Within RPBE//rev-vdW-DF2, the reaction Mo((CH3)3CN)2(N(CH3)2)2* → Mo(CH3C(CH2)(CH3)N)((CH3)3CN)(N(CH3)2)2* + H* on Mo(110) precovered with 4.6 H per nm² (slab cell with a surface area of 1.75 nm²) is found to have an ETS − EIS, with the adsorbed reactant as initial state of 0.97 eV, an Ea,app (from the gas-phase reactant) of 0.64 eV and a ΔΔE_TS (covered − clean, each vs. gas phase) of 0.13 eV.
Within rev-vdW-DF2, the reaction Ru(CH3C(O)CHC(CH2)O)(acac)2* → Ru(acac)2* + CH3C(O)CHC(CH2)O* on Ru(0001) (acac: acetylacetonate) (remark: this method missed its lab check; close to its periodic image, so may depend on the cell's size; the barrier may be too low, as DFT didn't follow the whole path) is found to have an ETS − EIS, with the adsorbed reactant as initial state of 0.59 eV.